Relaxed structures from a DFT study of these cases:
- H2 adsorbed on amorphous WO3 with 4.1 OH per nm² (a model of tungsten's native oxide), carrying the product of O-H* + Mo(MeCp)(CO)2(NO) → O-Mo(CO)2(NO)* + MeCpH
- the reaction Mo(CO)2(NO)* + H2 → Mo(CO)(NO)(H2)* + CO on amorphous WO3 with 4.1 OH per nm² (a model of tungsten's native oxide), carrying the product of O-H* + Mo(MeCp)(CO)2(NO) → O-Mo(CO)2(NO)* + MeCpH
- the reaction Mo(CO)2(NO)* + H2 → MoH(CO)2(NO)* + H* (with that H on an atom that held the fragment) on amorphous WO3 with 4.1 OH per nm² (a model of tungsten's native oxide), carrying the product of O-H* + Mo(MeCp)(CO)2(NO) → O-Mo(CO)2(NO)* + MeCpH

They can include metastable forms and reference structures, such as a clean host or a free molecule. Learned potentials proposed many of the starting structures, and made any amorphous part.

A slab (C2H7MoNO78W24), relaxed in r2SCAN+rVV10 with the first 41 atoms held:
113
Lattice="13 0 0 -6.5 11.2583 0 0 0 30" pbc="T T F"
O 9.265 6.312 6
O 4.03 7.802 6.834
O 5.082 1.396 6.901
O 6.802 7.093 6.996
W 8.525 6.497 7.505
O 9.619 2.319 7.848
W 5.19 7.299 7.954
O -4.59 11.031 8.09
O 8.461 4.839 8.161
O -3.351 7.589 8.39
W 5.209 1.922 8.495
O -0.436 8.037 8.542
O 4.078 3.421 8.591
O 6.772 2.964 8.651
O 0 2.267 8.779
O 4.562 5.848 8.786
O 1.914 5.646 9.039
W 8.707 3.062 9.056
O 5.324 8.605 9.173
O 6.236 0.538 9.312
O -2.498 9.728 9.434
O 3.776 1.086 9.534
O 7.17 6.813 9.628
W -1.751 8.041 9.59
W 3.144 4.679 9.686
W -3.952 10.958 9.659
O -5.116 9.355 10.006
O -2.032 6.262 10.066
O 8.383 1.628 10.191
O 9.856 3.882 10.182
O 2.038 3.284 10.321
W 0.402 2.379 10.408
O 1.269 0.734 10.642
W 6.707 8.163 10.662
O -0.513 4.042 10.75
W 7.045 0.512 11.014
O 11.819 1.503 11.228
O 2.555 7.682 11.188
O 1.342 10.29 11.179
O 3.686 5.254 11.292
O -0.996 8.367 11.286
W -1.914 4.961 11.417
O 5.703 9.823 11.368
O 5.271 7.288 11.652
O 5.369 0.188 11.753
O -3.507 10.373 11.785
O 9.267 5.702 12.042
O 7.744 7.842 12.212
W 5.121 11.248 12.233
W 3.584 7.013 12.343
O -0.986 6.105 12.442
O 7.241 1.654 12.537
O 3.225 1.663 12.68
O 3.465 10.975 12.74
O 10.627 3.725 12.807
W 3.877 0.116 12.949
O 0.606 2.883 12.969
W -0.703 8.149 13.168
W 8.757 6.776 13.37
O -2.706 7.661 13.435
O 1.007 8.677 13.355
O 2.414 5.98 13.517
O 3.578 8.424 13.58
O 12.591 0.043 13.699
O -1.384 9.676 13.659
O 7.259 5.789 14.043
O 4.69 5.845 14.155
O 5.303 0.88 14.265
W 6.808 1.814 14.351
O 8.617 2.835 14.354
W 2.436 9.755 14.442
O 6.094 3.417 14.469
O -3.72 10.862 14.529
O 1.442 11.244 14.464
W 0.706 3.261 14.649
W 10.163 3.662 14.602
O 9.679 5.43 14.698
O 10.904 1.79 14.84
O 2.594 3.493 14.841
O -0.547 7.138 14.813
O -0.929 4.055 14.937
O 8.205 8.146 14.875
H -1.356 6.64 15.009
W 3.101 5.305 15.151
O 3.984 10.451 15.35
W 6.111 5.388 15.441
H 0.499 5.853 15.395
O 0.415 1.764 15.588
O 1.111 5.093 15.566
W -4.655 9.759 15.624
W 11.778 0.477 15.744
O 1.856 8.961 15.852
O 6.709 10.431 16.113
O 4.48 4.65 16.223
H 2.351 7.546 16.246
O 7.122 1.758 16.266
O 2.927 6.728 16.278
O 6.255 6.803 16.367
H 7.276 3.371 16.569
O 9.993 3.609 16.644
O 7.288 4.369 16.635
H 7.652 1.065 16.672
H 10.407 2.837 17.064
O -3.759 9.568 17.053
O 11.357 0.946 17.332
O -1.994 7.231 17.384
C -2.844 6.473 17.46
Mo 8.89 4.919 17.997
H 8.622 3.495 18.977
N 7.861 5.995 19.014
C 10.17 4.722 19.519
O 7.175 6.686 19.646
O -2.151 4.568 20.422

A slab (C2H7MoNO78W24), relaxed in r2SCAN+rVV10 with the first 41 atoms held:
113
Lattice="13 0 0 -6.5 11.2583 0 0 0 30" pbc="T T F"
O 9.265 6.312 6
O 4.03 7.802 6.834
O 5.082 1.396 6.901
O 6.802 7.093 6.996
W 8.525 6.497 7.505
O 9.619 2.319 7.848
W 5.19 7.299 7.954
O -4.59 11.031 8.09
O 8.461 4.839 8.161
O -3.351 7.589 8.39
W 5.209 1.922 8.495
O -0.436 8.037 8.542
O 4.078 3.421 8.591
O 6.772 2.964 8.651
O 0 2.267 8.779
O 4.562 5.848 8.786
O 1.914 5.646 9.039
W 8.707 3.062 9.056
O 5.324 8.605 9.173
O 6.236 0.538 9.312
O -2.498 9.728 9.434
O 3.776 1.086 9.534
O 7.17 6.813 9.628
W -1.751 8.041 9.59
W 3.144 4.679 9.686
W -3.952 10.958 9.659
O -5.116 9.355 10.006
O -2.032 6.262 10.066
O 8.383 1.628 10.191
O 9.856 3.882 10.182
O 2.038 3.284 10.321
W 0.402 2.379 10.408
O 1.269 0.734 10.642
W 6.707 8.163 10.662
O -0.513 4.042 10.75
W 7.045 0.512 11.014
O 11.819 1.503 11.228
O 2.555 7.682 11.188
O 1.342 10.29 11.179
O 3.686 5.254 11.292
O -0.996 8.367 11.286
O 5.695 9.822 11.365
W -1.935 4.925 11.473
O 5.25 7.285 11.63
O 5.372 0.197 11.742
O -3.502 10.403 11.777
O 9.215 5.734 11.959
O 7.694 7.847 12.203
W 5.106 11.244 12.229
O -1.005 6.119 12.446
W 3.579 7.038 12.362
O 7.254 1.657 12.526
O 3.238 1.684 12.672
O 3.451 10.983 12.728
O 10.63 3.774 12.797
O 0.612 2.853 12.941
W 3.884 0.136 12.953
W -0.714 8.166 13.164
W 8.787 6.765 13.344
O -2.741 7.747 13.305
O 1.004 8.672 13.377
O 2.393 5.983 13.493
O 3.575 8.444 13.582
O 12.564 0.058 13.694
O -1.364 9.707 13.656
O 7.25 5.814 14.045
O 4.664 5.87 14.141
O 5.318 0.915 14.237
W 6.819 1.863 14.338
O 8.615 2.894 14.364
O 6.084 3.453 14.434
O 7.945 0.009 14.467
O 9.713 5.528 14.548
W 2.418 9.773 14.46
O -3.699 10.881 14.528
W 0.695 3.259 14.619
O 2.575 3.504 14.805
W 10.137 3.698 14.819
O -0.662 7.158 14.813
O 8.219 8.159 14.842
O 10.874 1.827 14.93
O -0.936 4.071 14.882
H -1.432 6.57 14.905
W 3.079 5.317 15.138
O 3.976 10.456 15.339
W 6.098 5.433 15.428
H 0.466 5.833 15.429
O 0.398 1.78 15.578
O 1.091 5.084 15.564
W -4.635 9.759 15.609
W 11.773 0.478 15.767
O 1.826 8.991 15.872
O 6.732 10.433 16.081
O 4.451 4.67 16.201
O 2.893 6.751 16.247
H 2.314 7.565 16.24
O 7.088 1.779 16.255
O 6.227 6.859 16.34
H 7.153 3.414 16.591
O 9.903 3.881 16.568
H 7.566 1.058 16.676
O 7.196 4.404 16.659
H 8.935 6.433 16.948
O -3.738 9.526 17.033
O 11.412 0.809 17.388
H -3.474 6.538 17.451
Mo 8.848 4.768 18.145
C 8.523 3.041 19.066
C -2.559 5.009 19.299
N 7.829 5.618 19.376
O 8.345 2.052 19.613
O -1.647 5.136 19.98
O 7.159 6.171 20.148

A slab (C2H7MoNO78W24), relaxed in r2SCAN+rVV10 with the first 41 atoms held:
113
Lattice="13 0 0 -6.5 11.2583 0 0 0 30" pbc="T T F"
O 9.265 6.312 6
O 4.03 7.802 6.834
O 5.082 1.396 6.901
O 6.802 7.093 6.996
W 8.525 6.497 7.505
O 9.619 2.319 7.848
W 5.19 7.299 7.954
O -4.59 11.031 8.09
O 8.461 4.839 8.161
O -3.351 7.589 8.39
W 5.209 1.922 8.495
O -0.436 8.037 8.542
O 4.078 3.421 8.591
O 6.772 2.964 8.651
O 0 2.267 8.779
O 4.562 5.848 8.786
O 1.914 5.646 9.039
W 8.707 3.062 9.056
O 5.324 8.605 9.173
O 6.236 0.538 9.312
O -2.498 9.728 9.434
O 3.776 1.086 9.534
O 7.17 6.813 9.628
W -1.751 8.041 9.59
W 3.144 4.679 9.686
W -3.952 10.958 9.659
O -5.116 9.355 10.006
O -2.032 6.262 10.066
O 8.383 1.628 10.191
O 9.856 3.882 10.182
O 2.038 3.284 10.321
W 0.402 2.379 10.408
O 1.269 0.734 10.642
W 6.707 8.163 10.662
O -0.513 4.042 10.75
W 7.045 0.512 11.014
O 11.819 1.503 11.228
O 2.555 7.682 11.188
O 1.342 10.29 11.179
O 3.686 5.254 11.292
O -0.996 8.367 11.286
O 5.691 9.827 11.343
W -1.923 4.936 11.467
O 5.264 7.296 11.643
O 5.368 0.168 11.724
O -3.511 10.406 11.756
O 9.24 5.73 12.037
O 7.745 7.871 12.201
W 5.117 11.239 12.231
O -0.987 6.119 12.441
W 3.576 7.037 12.366
O 7.218 1.641 12.521
O 3.263 1.721 12.581
O 3.464 10.972 12.735
O 10.627 3.783 12.792
W 3.876 0.17 12.91
O 0.59 2.836 12.916
W -0.715 8.172 13.172
W 8.76 6.784 13.381
O -2.701 7.666 13.419
O 0.997 8.707 13.367
O 2.338 5.999 13.471
O 3.566 8.433 13.587
O -1.41 9.697 13.643
O 12.594 0.003 13.688
O 4.61 5.811 14.046
O 7.181 5.877 13.971
O 5.282 0.91 14.237
W 6.784 1.873 14.34
O 8.6 2.826 14.282
O 6.069 3.467 14.381
O -3.787 10.952 14.433
O 7.936 0.013 14.478
W 2.402 9.777 14.461
W 0.663 3.257 14.595
O 9.573 5.467 14.736
O 10.9 1.779 14.813
O 2.551 3.491 14.759
W 10.124 3.597 14.768
O -0.572 7.182 14.827
O -0.956 4.08 14.855
O 8.24 8.194 14.872
H -1.386 6.7 15.042
W 3.042 5.299 15.091
O 3.983 10.442 15.341
W 6.039 5.478 15.37
H 0.461 5.826 15.438
O 0.386 1.783 15.559
O 1.077 5.065 15.56
W -4.613 9.828 15.586
W 11.782 0.454 15.75
O 1.817 8.992 15.871
O 4.442 4.665 16.147
O 6.754 10.471 16.135
O 7.085 1.854 16.239
O 2.883 6.738 16.195
O 6.026 6.961 16.185
H 2.292 7.54 16.232
O 9.932 3.638 16.534
O 7.265 4.553 16.546
H 7.279 3.563 16.572
H 7.617 1.184 16.686
O -3.572 9.721 16.919
Mo 9.225 5.528 17.176
O 11.37 0.864 17.339
C -2.016 6.301 17.597
N 8.401 7.023 17.755
H 1.861 10.972 17.783
H 8.881 0.232 17.921
O -0.987 6.734 17.872
O 7.799 7.915 18.202
C 9.166 4.969 19.048
O 9.141 4.661 20.152

A slab (C2H7MoNO78W24), relaxed in r2SCAN+rVV10 with the first 41 atoms held:
113
Lattice="13 0 0 -6.5 11.2583 0 0 0 30" pbc="T T F"
O 9.265 6.312 6
O 4.03 7.802 6.834
O 5.082 1.396 6.901
O 6.802 7.093 6.996
W 8.525 6.497 7.505
O 9.619 2.319 7.848
W 5.19 7.299 7.954
O -4.59 11.031 8.09
O 8.461 4.839 8.161
O -3.351 7.589 8.39
W 5.209 1.922 8.495
O -0.436 8.037 8.542
O 4.078 3.421 8.591
O 6.772 2.964 8.651
O 0 2.267 8.779
O 4.562 5.848 8.786
O 1.914 5.646 9.039
W 8.707 3.062 9.056
O 5.324 8.605 9.173
O 6.236 0.538 9.312
O -2.498 9.728 9.434
O 3.776 1.086 9.534
O 7.17 6.813 9.628
W -1.751 8.041 9.59
W 3.144 4.679 9.686
W -3.952 10.958 9.659
O -5.116 9.355 10.006
O -2.032 6.262 10.066
O 8.383 1.628 10.191
O 9.856 3.882 10.182
O 2.038 3.284 10.321
W 0.402 2.379 10.408
O 1.269 0.734 10.642
W 6.707 8.163 10.662
O -0.513 4.042 10.75
W 7.045 0.512 11.014
O 11.819 1.503 11.228
O 2.555 7.682 11.188
O 1.342 10.29 11.179
O 3.686 5.254 11.292
O -0.996 8.367 11.286
O 5.691 9.827 11.343
W -1.923 4.936 11.467
O 5.264 7.296 11.643
O 5.368 0.168 11.724
O -3.511 10.406 11.756
O 9.24 5.73 12.037
O 7.745 7.871 12.201
W 5.117 11.239 12.231
O -0.987 6.119 12.441
W 3.576 7.037 12.366
O 7.217 1.642 12.521
O 3.263 1.721 12.581
O 3.464 10.972 12.735
O 10.627 3.783 12.791
W 3.876 0.17 12.91
O 0.59 2.836 12.916
W -0.715 8.172 13.172
W 8.76 6.784 13.381
O -2.701 7.666 13.42
O 0.997 8.707 13.367
O 2.338 5.999 13.471
O 3.566 8.433 13.587
O -1.41 9.697 13.642
O 12.595 0.003 13.688
O 4.609 5.812 14.046
O 7.181 5.877 13.972
O 5.282 0.91 14.237
W 6.784 1.874 14.34
O 8.6 2.825 14.281
O 6.068 3.468 14.381
O -3.786 10.952 14.434
O 7.936 0.013 14.478
W 2.402 9.777 14.461
W 0.664 3.257 14.595
O 9.573 5.467 14.736
O 10.9 1.779 14.812
O 2.552 3.491 14.76
W 10.124 3.597 14.768
O -0.572 7.182 14.828
O -0.956 4.079 14.855
O 8.24 8.193 14.873
H -1.387 6.703 15.044
W 3.042 5.299 15.091
O 3.983 10.442 15.341
W 6.039 5.478 15.37
H 0.46 5.826 15.437
O 0.386 1.783 15.558
O 1.077 5.065 15.56
W -4.613 9.827 15.586
W 11.782 0.454 15.75
O 1.817 8.992 15.871
O 4.441 4.666 16.147
O 6.754 10.47 16.134
O 7.085 1.854 16.238
O 2.882 6.739 16.195
O 6.027 6.961 16.186
H 2.291 7.541 16.232
O 9.931 3.636 16.533
O 7.264 4.553 16.546
H 7.277 3.562 16.572
H 7.619 1.186 16.686
O -3.574 9.72 16.92
Mo 9.224 5.526 17.178
O 11.372 0.865 17.338
C -2.015 6.293 17.601
N 8.402 7.021 17.76
H 1.877 10.987 17.782
H 8.893 0.25 17.917
O -0.985 6.722 17.876
O 7.802 7.913 18.209
C 9.165 4.964 19.049
O 9.141 4.654 20.152

A slab (C2H7MoNO78W24), relaxed in r2SCAN+rVV10 with the first 41 atoms held:
113
Lattice="13 0 0 -6.5 11.2583 0 0 0 30" pbc="T T F"
O 9.265 6.312 6
O 4.03 7.802 6.834
O 5.082 1.396 6.901
O 6.802 7.093 6.996
W 8.525 6.497 7.505
O 9.619 2.319 7.848
W 5.19 7.299 7.954
O -4.59 11.031 8.09
O 8.461 4.839 8.161
O -3.351 7.589 8.39
W 5.209 1.922 8.495
O -0.436 8.037 8.542
O 4.078 3.421 8.591
O 6.772 2.964 8.651
O 0 2.267 8.779
O 4.562 5.848 8.786
O 1.914 5.646 9.039
W 8.707 3.062 9.056
O 5.324 8.605 9.173
O 6.236 0.538 9.312
O -2.498 9.728 9.434
O 3.776 1.086 9.534
O 7.17 6.813 9.628
W -1.751 8.041 9.59
W 3.144 4.679 9.686
W -3.952 10.958 9.659
O -5.116 9.355 10.006
O -2.032 6.262 10.066
O 8.383 1.628 10.191
O 9.856 3.882 10.182
O 2.038 3.284 10.321
W 0.402 2.379 10.408
O 1.269 0.734 10.642
W 6.707 8.163 10.662
O -0.513 4.042 10.75
W 7.045 0.512 11.014
O 11.819 1.503 11.228
O 2.555 7.682 11.188
O 1.342 10.29 11.179
O 3.686 5.254 11.292
O -0.996 8.367 11.286
O 5.691 9.827 11.344
W -1.923 4.937 11.467
O 5.264 7.294 11.642
O 5.367 0.173 11.723
O -3.511 10.405 11.757
O 9.24 5.734 12.035
O 7.743 7.872 12.202
W 5.116 11.24 12.231
O -0.987 6.119 12.442
W 3.577 7.037 12.365
O 7.222 1.639 12.523
O 3.258 1.721 12.581
O 3.463 10.973 12.736
O 10.623 3.786 12.792
W 3.875 0.171 12.91
O 0.592 2.836 12.916
W -0.714 8.175 13.172
W 8.762 6.785 13.381
O -2.701 7.671 13.418
O 0.999 8.707 13.368
O 2.341 5.999 13.473
O 3.569 8.434 13.585
O -1.407 9.701 13.639
O 12.595 0.007 13.686
O 4.613 5.812 14.049
O 7.183 5.878 13.974
O 5.281 0.915 14.232
W 6.786 1.873 14.341
O 8.599 2.827 14.295
O 6.075 3.469 14.386
O -3.781 10.952 14.439
O 7.934 0.01 14.482
W 2.407 9.778 14.458
W 0.665 3.259 14.595
O 9.575 5.473 14.733
O 10.9 1.785 14.815
O 2.553 3.491 14.762
W 10.126 3.602 14.771
O -0.573 7.188 14.829
O -0.954 4.083 14.851
O 8.239 8.195 14.873
H -1.388 6.71 15.048
W 3.046 5.299 15.093
O 3.985 10.445 15.337
W 6.042 5.478 15.372
H 0.462 5.827 15.437
O 0.385 1.786 15.561
O 1.079 5.066 15.56
W -4.617 9.829 15.587
W 11.78 0.459 15.753
O 1.832 8.989 15.871
O 4.445 4.663 16.148
O 6.75 10.471 16.132
O 7.068 1.84 16.244
O 2.888 6.735 16.2
O 6.03 6.962 16.188
H 2.303 7.543 16.235
O 9.943 3.656 16.536
H 7.285 3.57 16.59
O 7.27 4.557 16.553
H 7.494 1.1 16.689
H -0.329 9.999 16.689
H -0.907 10.467 16.718
O -3.589 9.721 16.929
Mo 9.228 5.54 17.182
O 11.366 0.862 17.34
C -2.018 6.325 17.601
N 8.397 7.028 17.771
O -0.993 6.767 17.876
O 7.792 7.913 18.228
C 9.182 4.975 19.052
O 9.166 4.663 20.154

A slab (CH7MoNO77W24), relaxed in r2SCAN+rVV10 with the first 41 atoms held:
111
Lattice="13 0 0 -6.5 11.2583 0 0 0 30" pbc="T T F"
O 9.265 6.312 6
O 4.03 7.802 6.834
O 5.082 1.396 6.901
O 6.802 7.093 6.996
W 8.525 6.497 7.505
O 9.619 2.319 7.848
W 5.19 7.299 7.954
O -4.59 11.031 8.09
O 8.461 4.839 8.161
O -3.351 7.589 8.39
W 5.209 1.922 8.495
O -0.436 8.037 8.542
O 4.078 3.421 8.591
O 6.772 2.964 8.651
O 0 2.267 8.779
O 4.562 5.848 8.786
O 1.914 5.646 9.039
W 8.707 3.062 9.056
O 5.324 8.605 9.173
O 6.236 0.538 9.312
O -2.498 9.728 9.434
O 3.776 1.086 9.534
O 7.17 6.813 9.628
W -1.751 8.041 9.59
W 3.144 4.679 9.686
W -3.952 10.958 9.659
O -5.116 9.355 10.006
O -2.032 6.262 10.066
O 8.383 1.628 10.191
O 9.856 3.882 10.182
O 2.038 3.284 10.321
W 0.402 2.379 10.408
O 1.269 0.734 10.642
W 6.707 8.163 10.662
O -0.513 4.042 10.75
W 7.045 0.512 11.014
O 11.819 1.503 11.228
O 2.555 7.682 11.188
O 1.342 10.29 11.179
O 3.686 5.254 11.292
O -0.996 8.367 11.286
O 5.698 9.829 11.363
W -1.92 4.944 11.467
O 5.262 7.299 11.643
O 5.372 0.177 11.735
O -3.497 10.399 11.74
O 9.253 5.725 12.035
O 7.754 7.864 12.187
W 5.123 11.247 12.241
O -0.96 6.107 12.425
W 3.576 7.041 12.367
O 7.234 1.635 12.532
O 3.247 1.713 12.58
O 10.618 3.794 12.815
O 3.468 10.985 12.751
W 3.858 0.163 12.916
O 0.582 2.838 12.912
W -0.696 8.198 13.165
O -2.657 7.668 13.338
W 8.797 6.8 13.377
O 1.015 8.751 13.385
O 2.325 6.017 13.478
O 3.576 8.442 13.588
O 12.591 0.04 13.701
O -1.402 9.71 13.66
O 7.185 5.908 13.94
O 4.602 5.795 14.004
O 5.267 0.92 14.238
W 6.772 1.878 14.337
O 8.597 2.836 14.315
O 6.076 3.478 14.355
O -3.857 10.927 14.386
O 7.959 0.034 14.507
W 2.429 9.799 14.464
W 0.667 3.278 14.586
O 2.555 3.501 14.73
O 9.579 5.506 14.743
W 10.154 3.555 14.761
O -0.938 4.125 14.841
O -0.569 7.174 14.792
O -4.645 8.236 14.809
O 10.913 1.8 14.876
H -1.348 6.611 14.93
W 3.049 5.302 15.084
W 6.039 5.508 15.316
O 4.039 10.456 15.343
H 0.489 5.822 15.499
O 0.386 1.821 15.571
O 1.1 5.059 15.605
W -4.508 9.812 15.666
W 11.847 0.436 15.788
O 1.871 9.018 15.888
O 4.454 4.665 16.117
O 5.956 6.999 16.113
O 7.048 1.863 16.245
O 2.909 6.748 16.185
H 2.334 7.561 16.227
O 6.859 10.549 16.181
O 9.949 3.74 16.529
O 7.272 4.608 16.508
H 7.297 3.623 16.558
H 7.507 1.137 16.68
O -3.233 9.881 16.788
Mo 9.245 5.655 17
N 8.466 7.217 17.303
O 11.408 0.831 17.373
C -2.003 6.435 17.446
O 7.894 8.258 17.455
O -0.989 6.871 17.764
H 8.747 5.072 18.636
H 9.55 5.397 18.752

A slab (C2H7MoNO78W24), relaxed in r2SCAN+rVV10 with the first 41 atoms held:
113
Lattice="13 0 0 -6.5 11.2583 0 0 0 30" pbc="T T F"
O 9.265 6.312 6
O 4.03 7.802 6.834
O 5.082 1.396 6.901
O 6.802 7.093 6.996
W 8.525 6.497 7.505
O 9.619 2.319 7.848
W 5.19 7.299 7.954
O -4.59 11.031 8.09
O 8.461 4.839 8.161
O -3.351 7.589 8.39
W 5.209 1.922 8.495
O -0.436 8.037 8.542
O 4.078 3.421 8.591
O 6.772 2.964 8.651
O 0 2.267 8.779
O 4.562 5.848 8.786
O 1.914 5.646 9.039
W 8.707 3.062 9.056
O 5.324 8.605 9.173
O 6.236 0.538 9.312
O -2.498 9.728 9.434
O 3.776 1.086 9.534
O 7.17 6.813 9.628
W -1.751 8.041 9.59
W 3.144 4.679 9.686
W -3.952 10.958 9.659
O -5.116 9.355 10.006
O -2.032 6.262 10.066
O 8.383 1.628 10.191
O 9.856 3.882 10.182
O 2.038 3.284 10.321
W 0.402 2.379 10.408
O 1.269 0.734 10.642
W 6.707 8.163 10.662
O -0.513 4.042 10.75
W 7.045 0.512 11.014
O 11.819 1.503 11.228
O 2.555 7.682 11.188
O 1.342 10.29 11.179
O 3.686 5.254 11.292
O -0.996 8.367 11.286
W -1.938 4.977 11.439
O 5.7 9.838 11.378
O 5.371 0.17 11.746
O 5.265 7.298 11.669
O -3.519 10.381 11.769
O 9.333 5.675 12.09
O 7.771 7.802 12.184
W 3.581 6.999 12.335
W 5.131 11.252 12.257
O -0.967 6.122 12.444
O 7.229 1.625 12.556
O 3.256 1.695 12.629
O 3.477 10.952 12.765
W 3.867 0.134 12.92
O 10.642 3.761 12.868
O 0.547 2.895 13.026
W -0.729 8.129 13.166
W 8.737 6.765 13.406
O 0.979 8.691 13.371
O 2.382 5.969 13.512
O -2.683 7.57 13.559
O 3.555 8.394 13.604
O -1.449 9.645 13.64
O 6.115 11.254 13.725
O 7.245 5.722 13.992
O 4.658 5.779 14.09
O 5.283 0.835 14.278
W 6.794 1.762 14.372
O 8.6 2.772 14.361
W 2.421 9.724 14.445
O 6.082 3.369 14.486
O -3.785 10.932 14.464
O 1.439 11.227 14.491
W 10.158 3.56 14.614
W 0.661 3.262 14.703
O 10.925 1.735 14.782
O -0.505 7.107 14.826
O 8.111 8.212 14.817
O 2.553 3.469 14.874
H -1.302 6.566 14.944
O -0.971 4.048 15.061
W 3.068 5.282 15.127
O 9.579 5.384 15.09
W 6.065 5.348 15.366
H 0.503 5.893 15.354
O 3.987 10.421 15.365
O 0.398 1.752 15.626
O 1.092 5.114 15.568
W -4.662 9.804 15.575
W 11.776 0.438 15.75
O 1.864 8.938 15.87
O 4.467 4.614 16.188
H 2.379 7.524 16.237
O 6.728 10.449 16.198
O 7.116 1.731 16.29
O 2.95 6.702 16.269
O 6.169 6.791 16.258
H 7.353 3.415 16.562
O 7.336 4.409 16.587
H 7.696 1.055 16.655
O 9.932 3.405 16.682
O -3.622 9.575 16.904
H 10.453 2.746 17.168
Mo 9.214 5.294 17.2
O 11.32 0.958 17.321
C -1.98 6.244 17.459
O -1.021 6.79 17.713
N 8.423 6.844 17.759
O 7.906 7.732 18.28
H 8.494 4.667 18.732
C 9.719 4.958 19.079
O 10.139 4.767 20.142

A slab (C2H7MoNO78W24), relaxed in r2SCAN+rVV10 with the first 41 atoms held:
113
Lattice="13 0 0 -6.5 11.2583 0 0 0 30" pbc="T T F"
O 9.265 6.312 6
O 4.03 7.802 6.834
O 5.082 1.396 6.901
O 6.802 7.093 6.996
W 8.525 6.497 7.505
O 9.619 2.319 7.848
W 5.19 7.299 7.954
O -4.59 11.031 8.09
O 8.461 4.839 8.161
O -3.351 7.589 8.39
W 5.209 1.922 8.495
O -0.436 8.037 8.542
O 4.078 3.421 8.591
O 6.772 2.964 8.651
O 0 2.267 8.779
O 4.562 5.848 8.786
O 1.914 5.646 9.039
W 8.707 3.062 9.056
O 5.324 8.605 9.173
O 6.236 0.538 9.312
O -2.498 9.728 9.434
O 3.776 1.086 9.534
O 7.17 6.813 9.628
W -1.751 8.041 9.59
W 3.144 4.679 9.686
W -3.952 10.958 9.659
O -5.116 9.355 10.006
O -2.032 6.262 10.066
O 8.383 1.628 10.191
O 9.856 3.882 10.182
O 2.038 3.284 10.321
W 0.402 2.379 10.408
O 1.269 0.734 10.642
W 6.707 8.163 10.662
O -0.513 4.042 10.75
W 7.045 0.512 11.014
O 11.819 1.503 11.228
O 2.555 7.682 11.188
O 1.342 10.29 11.179
O 3.686 5.254 11.292
O -0.996 8.367 11.286
W -1.942 4.983 11.432
O 5.731 9.835 11.399
O 5.372 0.148 11.734
O 5.264 7.303 11.657
O -3.516 10.385 11.754
O 9.336 5.636 12.111
O 7.784 7.791 12.169
W 5.151 11.257 12.266
O -0.975 6.108 12.434
W 3.576 7.029 12.358
O 7.202 1.648 12.528
O 3.263 1.693 12.611
O 3.493 10.976 12.739
O 10.683 3.669 12.816
W 3.872 0.135 12.917
O 0.564 2.893 12.999
W -0.704 8.15 13.179
W 8.734 6.759 13.416
O 0.972 8.71 13.365
O 2.382 5.988 13.503
O -2.692 7.558 13.537
O 3.559 8.421 13.597
O -1.461 9.644 13.66
O 12.605 0.033 13.751
O 7.241 5.7 13.971
O 4.665 5.786 14.085
O 5.278 0.833 14.259
O 8.551 2.832 14.293
W 6.805 1.747 14.367
O -3.795 10.916 14.441
O 7.941 0.025 14.47
O 6.046 3.348 14.529
W 10.188 3.46 14.549
W 2.492 9.793 14.503
W 0.661 3.304 14.672
O 10.895 1.766 14.79
O 2.559 3.506 14.827
O -0.512 7.091 14.805
O 8.121 8.167 14.823
H -1.263 6.478 14.86
O -0.946 4.141 14.969
O 9.605 5.324 15.028
W 3.082 5.307 15.13
W 6.076 5.312 15.356
H 0.529 5.904 15.41
O 3.984 10.481 15.363
O 0.403 1.808 15.63
O 1.118 5.126 15.606
W -4.611 9.768 15.581
W 11.878 0.465 15.819
O 1.839 8.992 15.881
O 4.455 4.64 16.204
O 2.957 6.764 16.224
H 2.367 7.573 16.225
O 6.807 10.417 16.221
O 7.141 1.744 16.289
O 6.206 6.749 16.258
H 7.388 3.396 16.538
H 7.715 1.054 16.639
O 9.976 3.389 16.617
O 7.373 4.393 16.564
O -3.539 9.539 16.884
H 10.456 2.712 17.121
Mo 9.262 5.277 17.134
O 11.363 0.964 17.37
C -1.926 6.226 17.392
O -0.97 6.768 17.662
N 8.476 6.826 17.703
O 7.962 7.709 18.234
H 8.552 4.65 18.662
C 9.777 4.958 19.014
O 10.19 4.785 20.082
